r²SCAN gives V4InGaC2 in P-6m2 an energy of formation of -0.54 eV per atom. PBEsol+D3 predicts that cubic CdF2 (-1.5% [111] uniaxial strain) has an energy relative to the unstrained cell of 0.757 meV/atom and a uniaxial stress, positive in tension of -1.241 GPa. GGA-PBEsol gives MgAs2 in I4122 (remark: doubtful) a mean electronic relative permittivity of 11.92, a mean lattice thermal conductivity at 300 K of 4.164 W/(m K), a lattice thermal conductivity across the c axis at 300 K of 3.465 W/(m K), a lattice thermal conductivity along the c axis at 300 K of 5.564 W/(m K), a mean lattice thermal conductivity at 300 K with a single isotope of each element of 4.188 W/(m K) and a long-wavelength refractive index (mean over directions) of 3.452. GGA-PBEsol gives Ba3CaAg4Sn4 in C2 a density of states within about 0.4 eV of the Fermi level of 0.373 states/eV per atom, a shear modulus (Hill average) of 23.77 GPa, a Young's modulus (Hill average) of 60.81 GPa, a highest zone-centre vibration of the computed cell of 156.4 cm⁻¹, an energy of mixing from BaAgSn and CaAgSn in the Imm2 structure of 11.22 meV/atom and a Poisson's ratio (Hill average) of 0.279. rVV10 gives monoclinic As2Se3 in P21/c (-2% [001] uniaxial strain) a lowest optical phonon at the zone centre (negative if imaginary) of 14.17 cm⁻¹. r²SCAN predicts that NbZrCN in P21/m has a mean distance from the Zr site to its 6 nearest neighbours of 2.296 Å. HISS predicts that Ga7P2As5 in R3m has a volume of 21.7 Å³ per atom. GGA-PBEsol gives AgAuC2N2S2 in Pmn21 (remark: doubtful: the cell and its end members may not have kept one structure) an energy of mixing from AgCNS and AuCNS in the Pnnm structure of 11.17 meV/atom. GGA-PBEsol predicts that Au4Sc2YLaSi4 in C2/m has a lowest optical phonon at the zone centre (negative if imaginary) of -125.4 cm⁻¹. MACE-MPA-0 (machine-learned potential) predicts that Sc4Gd in I4/mmm (remark: not the ground state) has an elastic constant C44 of 37.01 GPa, a Poisson's ratio (Hill average) of 0.282, a longitudinal speed of sound in a polycrystal of 4.251 km/s, a transverse speed of sound in a polycrystal of 2.343 km/s and an elastic Debye temperature of 261.6 K. GGA-PBEsol predicts that PdCsH3 in P63/mmc has an energy of formation of -0.26 eV per atom. r²SCAN predicts that InCu2Rh in I-4m2 (cell parameters taken from RhZn2In) has a density of states within about 0.2 eV of the Fermi level of 0.469 states/eV per atom, a mean Fermi velocity of 5.985 10⁵ m/s, a Drude plasma energy (mean over directions) of 5.613 eV, a Drude plasma energy (in the basal plane) of 4.963 eV, a Drude plasma energy (along c) of 6.726 eV and a resistivity times mean free path, ρλ (mean over directions) of 10.40 10⁻¹⁶ Ω m². PET-MAD-S 1.6 (machine-learned potential) gives Ba2SH2 in I4/mmm an energy of formation of -1.31 eV per atom. MACE-MPA-0 (machine-learned potential) gives Ca4AsSbO in I4mm (-0.8% (100) biaxial strain) a volume of 24.7 Å³ per atom. EAM (force field) predicts that AgPt3Mo4 in Cmm2 has a volume of 16.3 Å³ per atom. r²SCAN predicts that Zn3RhSc2 in R-3m has a volume of 16.2 Å³ per atom. PBEsol+DMFT predicts that ScTiB4 in Immm has a largest lasting moment of a d shell in the paramagnet of 0.052 μB, a largest instantaneous moment of a d shell of 1.543 μB and a mass enhancement of the quasiparticles of 1.063. HSE predicts that AuTa4 in I4/m has an energy of formation of -0.04 eV per atom. DD-RSH-CAM predicts that AlGa2P3 in C2221 has a calculated band gap of 2.32 eV. PET-MAD-S 1.6+D3(BJ) (machine-learned potential) predicts that Cd3Hg2Zn3S8 in P3m1 (-3% biaxial strain in the (0001) plane) (remark: without LO-TO splitting) has a top optical phonon of 357 cm⁻¹. HSE gives SrGaAlS4 in P4/nbm an energy of formation of -1.47 eV per atom. Hartree-Fock gives Al2Ga3InP6 in C222 a volume of 22.1 Å³ per atom. r2SCAN+D3(BJ) gives V4C2AsP3 in Pm a volume of 11.7 Å³ per atom. GGA-PBEsol gives InAlS2 in C2/c a calculated band gap of 0.38 eV. r²SCAN gives InLuLaF7 in Amm2 a density of 5.104 g/cm³, a mean distance to the nearest neighbour of 2.267 Å, a lattice constant a of 4.379 Å, a lattice constant b of 7.194 Å, a lattice constant c of 11.60 Å and a mean distance from the La site to its 7 nearest neighbours of 2.359 Å. GGA-PBEsol predicts that AgCrHf in P4/nmm has a volume of 16.2 Å³ per atom. GGA-PBEsol predicts that IrLiS2 in P3m1 has a bulk modulus of 77 GPa. HSE gives Cs2RuZnC6N6 in Fm-3m a calculated smallest direct gap of 6.134 eV. LDA predicts that Au2AlBSe4 in I-4 has an energy of formation of -0.18 eV per atom. PET-OMAD-S (machine-learned potential) predicts that InCuMg2Se4 in I-42m has an energy of formation of -0.79 eV per atom. GGA-PBEsol gives ZnCs4Sb2 in R-3m a lowest optical phonon at the zone centre (negative if imaginary) of 21.26 cm⁻¹. LDA predicts that In2AlAs2Bi in Imm2 (cell parameters taken from In2AlAs2Sb) has a calculated band gap of 0.00 eV.